Computed values

At the Boltzmann equation in r2SCAN+D4 level, ClOTm [R-3m] (temperature: 300) shows an isotropic average of the lattice thermal conductivity tensor at room temperature (Boltzmann transport, r2SCAN meta-GGA) of 13.08 W/(m·K), a mode-averaged phonon linewidth normalized by frequency at room temperature in r2SCAN with van der Waals corrections of 1.0 % and a wave-like tunneling fraction of the lattice thermal conductivity at room temperature from the Boltzmann transport equation with r2SCAN of 1.00 %.
According to Boltzmann equation in r2SCAN, Al$_6$As$_4$O$_{15}$ [P-1] (temperature: 300) has an isotropic average of the lattice thermal conductivity tensor at room temperature (Boltzmann transport, r2SCAN meta-GGA) of 12.68 W/(m·K), a mean fractional phonon linewidth ⟨Γ/ω⟩ at room temperature from r²SCAN of 1.1 % and a wave-like tunneling fraction of the lattice thermal conductivity at room temperature from the Boltzmann transport equation with r2SCAN of 4.61 %.
At the Boltzmann equation in r2SCAN+rVV10 level, Ag$_3$Au$_3$Ta$_2$Te$_8$ [R3m] (temperature: 300) shows an isotropic average of the lattice thermal conductivity tensor at room temperature (Boltzmann transport, r2SCAN meta-GGA) of 1.47 W/(m·K), a r2SCAN BTE phonon thermal conductivity κ$_{ph}$ in the direction of poorest heat conduction at room temperature of 1.47 W/(m·K), a ratio of maximum to minimum directional lattice thermal conductivity at room temperature from the Boltzmann transport equation with the r2SCAN functional of 1.00, a mean ratio of phonon line width to phonon frequency at room temperature (DFT-BTE, r2SCAN) of 2.65 % and a wave-like tunneling fraction of the lattice thermal conductivity at room temperature from the Boltzmann transport equation with r2SCAN of 3.59 %.
At the Boltzmann equation in r2SCAN level, CaCo$_2$Sb$_3$TiV [P3m1] (temperature: 300) shows an isotropic average of the lattice thermal conductivity tensor at room temperature (Boltzmann transport, r2SCAN meta-GGA) of 7.34 W/(m·K), a smallest principal value of the lattice thermal conductivity tensor at room temperature calculated with the r²SCAN functional of 4.26 W/(m·K), a r2SCAN anisotropy ratio (max/min) of the lattice thermal conductivity κ$_L$ at room temperature of 2.1, a mean fractional phonon linewidth ⟨Γ/ω⟩ at room temperature from r²SCAN of 0.7 % and a wave-like tunneling fraction of the lattice thermal conductivity at room temperature from the Boltzmann transport equation with r2SCAN of 1.36 %.